DFT results

- hydroxylated monoclinic ZrO2(-111), with 4.5 bridging OH per nm², reaction O-H* + HfCp(OMe)3 → O-Hf(C5H5)(OMe)2* + MeOH (HfCp(OMe)3 = (cyclopentadienyl)trimethoxohafnium), 1.33 nm² cell: optB88-vdW//r²SCAN+rVV10 (remark: r2SCAN+rVV10 missed its lab check on barriers; a lower path may exist) energy of the transition state with respect to the separated reactants -2.25 eV
- aqueous cleavage of the Si-F bond of Si(OSiH3)3-F (a cluster model of fluorinated SiO2) by water, pure water, 3 explicit water molecules added, via the associative pathway: PBE0-D3(BJ)/SMD//B3LYP-D4 (remark: this method missed its lab check) Gibbs free energy barrier at 25 °C (largest rise from the reactants or any preceding minimum) 65.5 kJ mol⁻¹, log10 of the reaction rate per bond in 1/s from the Eyring equation for pure water at 25 °C 1.3
- F_O defect in a-Ga-Zn-O (Ga/Zn = 1/2), former O site (4 × Zn, originally 1.96, 1.97, 1.99, 2.00 Å), E<sub>F</sub> at CB edge, vs. 1/2 F<sub>2</sub> and 1/2 O<sub>2</sub>: HISS (remark: a learned potential made the glass; not checked against measurements; one site in one model) E<sub>form</sub>, charge state +1 -0.07 eV, E<sub>form</sub>, charge state -1 0.11 eV
- amorphous SiO<sub>2</sub> surface bearing 4.1 OH groups per nm², reaction O-H* + Ru(tmm)(CO)3 → O-Ru(CO)3(tmm·H)* (Ru(tmm)(CO)3 = tricarbonyl(trimethylenemethane)ruthenium) at a full inhibitor layer of butylphosphonic acid (bound by BuPO3H2 + OH* → PC4H10O3* + H2O; 3.4 per nm²), less one molecule per cell,, surface cell area 1.45 nm²: r²SCAN+rVV10 (remark: one patch of a glass that a learned potential made; the slab has a lower form) transition-state H–C distance (reacting atoms) 1.20 Å, transition-state Ru–O distance (reacting atoms) 3.19 Å, transition-state O–H distance (reacting atoms) 1.53 Å, transition-state Ru–C distance (reacting atoms) 2.66 Å
- amorphous phase of In-Ga-Zn-O with 4:1:1 cation stoichiometry, In atom (neighbours O at 2.13, 2.17, 2.21, 2.22, 2.23 and 2.25 Å; nearest metal Zn at 3.07 Å; 2.38 Å from the defect) at interstitial H (charge +1; as a hydroxyl; nearest metals In at 2.4 Å, In at 2.6 Å, In at 2.7 Å, Zn at 2.7 Å and In at 3.1 Å): LAK on r²SCAN geometries (remark: such values missed their lab check, which had only other elements; a learned potential made the glass) quadrupole coupling constant C_Q of ¹¹⁵In 190 MHz, asymmetry parameter η of the electric field gradient tensor 0.66
- an O vacancy near the interface of amorphous Al2O3 on amorphous In3GaZn2O8, 1.7 Å into the amorphous In3GaZn2O8 from interface 2, total charge 0, reaction: the O vacancy + H2 → 2 H on its cations: r2SCAN meta-GGA (remark: one path at one site in one model; an end point may not be fully relaxed; not checked against measurements) E<sub>a</sub> (forward) 1.11 eV, E<sub>TS</sub> − E<sub>FS</sub> 1.14 eV, reaction energy -0.03 eV
- gas-phase dissociative ionization e⁻ + RhMeCl2 → RhCl2⁺ + CH3 + 2 e⁻: ωB97M-V//ωB97X-D3(BJ) (remark: not checked against measurements; a ground state's spin is unsure) reaction threshold energy from thermochemistry at 0 K 12.19 eV
- non-crystalline InGaZnO<sub>4</sub> formed by cooling at 270 kelvin per picosecond, O atom (bonded to 2 In and 2 Ga; 2.52 Å from the defect) at interstitial H (charge +1; as a hydroxyl; nearest metals Ga at 2.4 Å, In at 2.6 Å, In at 2.8 Å, Zn at 2.9 Å and Ga at 3.1 Å): LAK on r²SCAN geometries (remark: such values missed their lab check; a learned potential made the glass) C_Q(¹⁷O) -2.59 MHz
- Al(N(CH3)2)Cl2 adsorbed on Al-terminated θ-CuAl2(001): detailed balance with unit sticking on r²SCAN+rVV10//rev-vdW-DF2 (remark: the same calculation in rev-vdW-DF2 missed its lab check on binding energies) lg(k<sub>des</sub>/s⁻¹) at T = 200 °C -7.2, lg(k<sub>des</sub>/s⁻¹) at T = 300 °C -2.8, lg(k<sub>des</sub>/s⁻¹) at T = 400 °C 0.2
- a-Si<sub>3</sub>N<sub>4</sub> (4.3 NH<sub>2</sub>/nm², 4.3 NH/nm²) vs. a-SiO<sub>2</sub> (4.1 OH/nm²), initial uptake of MoCl5 after the inhibitor bis(dimethylamino)dimethylsilane (100 Pa; a full layer wherever it stays), precursor partial pressure 10 Pa: transition-state theory on HSE06-D3(BJ)//r²SCAN+rVV10 (no better than guessing on published processes) (remark: r2SCAN+rVV10 missed its lab check on sticking probabilities; first steps on ideal surfaces, not a film's selectivity; one patch of a glass that a learned potential made; the slab has a lower form; this approach missed its lab check on selectivity) decadic logarithm of the uptake rate ratio r(Si<sub>3</sub>N<sub>4</sub>)/r(SiO<sub>2</sub>) at 250 °C 8.8
- amorphous Al<sub>2</sub>O<sub>3</sub> surface bearing 7.2 OH groups per nm², reaction O-H* + Si3H8 → O-SiH(SiH3)2* + H2, surface cell area 1.11 nm²: ωB97M-V//r²SCAN+rVV10 (remark: not checked against measurements; one patch of a glass that a learned potential made; other bonds change too; the slab has a lower form) E(adsorbed products) − E(separated reactants) -0.84 eV, reaction energy including product desorption, relative to the separated reactants -0.70 eV, gaseous product desorption energy 0.14 eV
- SiH<sub>3</sub>SiH<sub>2</sub>SiH<sub>2</sub>(ads) → SiH<sub>2</sub>SiH<sub>2</sub>(ads) + SiH<sub>3</sub>(ads) on C54-phase TiSi<sub>2</sub>(111) with Si termination: rev-vdW-DF2 (remark: not checked against measurements) reaction energy for separately adsorbed reactants and products -0.16 eV
- second transition state in the aqueous oxidation of the Ge-Si bond of GeH(SiH3)F-SiH3 (a cluster model of SiGe) by peracetic acid, 3 further explicit waters, etchant at 1 mol/L, multistep oxidation; at this point: Ge-O forms, Ge-Si breaks, O-O breaks and H transfer: ωB97M-V/SMD//B3LYP-D4 Wiberg bond index of the Ge–Si bond to the leaving group 0.73, IAO charge on the central Ge atom 0.42 e, leaving Si atom charge (IAO) 0.70 e, bond order (Wiberg) of the nascent Ge–O bond 0.14
- the gas-phase dissociation SnCl2(NEt2) → SnCl(NEt2) + Cl: r²SCAN-D4//ωB97X-D3(BJ) (remark: not checked against measurements) bond dissociation energy at 0 K 2.47 eV
- gas-phase reaction HfI4 + cyclo[NHSiH2NHSiH2] → Hf(cyclo[NSiH2NHSiH2])I3 + HI, second reactant: a molecular model of a silazane ring of two Si; surface modeled: silicon nitride: CCSD(T)//ωB97X-D3(BJ) (remark: not checked against measurements; a structure keeps a stray imaginary mode) enthalpy of reaction at 298 K 20.9 kJ mol⁻¹
- cyclo[CH<sub>2</sub>CH<sub>2</sub>CH<sub>2</sub>CH<sub>2</sub>CH]* on Si-terminated HfSi(210) (b < c < a setting): RPBE//rev-vdW-DF2 (remark: the same calculation in rev-vdW-DF2 missed its lab check) formation energy referenced to gas-phase CH<sub>4</sub> and H<sub>2</sub> 5.25 eV